Simulation summary

EI fragmentation Si2H5(NiPr2) + e⁻ → [Si2H5]⁺ + NiPr2 + 2e⁻ (gas phase), parent molecule: (diisopropylamino)disilane by PBE0-D3(BJ)//ωB97X-D3(BJ) (remark: not checked against measurements) => thermochemical threshold energy at 0 K 11.17 eV
loss of neutral CF3 on electron ionization of gas-phase In(CF3) to leave In⁺ and 2 free electrons by ωB97M-V//ωB97X-D3(BJ) (remark: not checked against measurements) => thermochemical threshold energy at 0 K 8.27 eV
the gas-phase dissociative electron attachment e⁻ + MoCl(OMe) → Mo(OMe)⁻ + Cl by r²SCAN-D4//ωB97X-D3(BJ) (remark: not checked against measurements) => thermochemical threshold energy at 0 K 3.83 eV
YBr(NH2) + Br⁻ channel of DEA to gaseous YBr2(NH2) by CCSD(T)//ωB97X-D3(BJ) (remark: not checked against measurements) => thermochemical threshold energy at 0 K 1.49 eV
electron-impact ion-pair formation from gas-phase Rh(PF3)3 yielding Rh(PF3)2⁺ and PF3⁻ by ωB97M-V//ωB97X-D3(BJ) (remark: not checked against measurements) => thermochemical threshold energy at 0 K 9.14 eV
CrOBr⁻ + Br dissociation channel of electron attachment to an isolated CrOBr2 molecule by r²SCAN-D4//ωB97X-D3(BJ) (remark: not checked against measurements) => thermochemical threshold energy at 0 K 1.35 eV
the gas-phase dissociative electron attachment e⁻ + ZrO → Zr⁻ + O by B2GP-PLYP-D3(BJ)//ωB97X-D3(BJ) (remark: not checked against measurements; a ground state's spin is unsure; an atom's spin-orbit lowering may be too small) => thermochemical threshold energy at 0 K 7.65 eV
the gas-phase dissociative ionization e⁻ + Ta(SiH3)F4 → Ta(SiH3)F3⁺ + F + 2 e⁻ by PBE0-D3(BJ)//ωB97X-D3(BJ) (remark: not checked against measurements) => thermochemical threshold energy at 0 K 13.08 eV
gas-phase dissociative ionization e⁻ + 1-C6H12 → CH3CH2CH2CHCHCH2 + H⁺ + 2 e⁻, parent molecule: 1-hexene by PBE0-D3(BJ)//ωB97X-D3(BJ) => thermochemical threshold energy at 0 K 17.00 eV
electron-induced dipolar dissociation of gaseous WCl2Br into Cl⁻ and WClBr⁺ by ωB97M-V//ωB97X-D3(BJ) (remark: not checked against measurements) => thermochemical threshold energy at 0 K 8.85 eV
SiF2⁻ + F dissociation channel of electron attachment to an isolated SiF3 molecule by CCSD(T)//ωB97X-D3(BJ) (remark: not checked against measurements) => thermochemical threshold energy at 0 K 4.25 eV
the gas-phase dissociative electron attachment e⁻ + MoCp2Me2 → MoCpMe2 + Cp⁻ by B2GP-PLYP-D3(BJ)//ωB97X-D3(BJ) (remark: not checked against measurements; a ground state's spin is unsure) => thermochemical threshold energy at 0 K 2.37 eV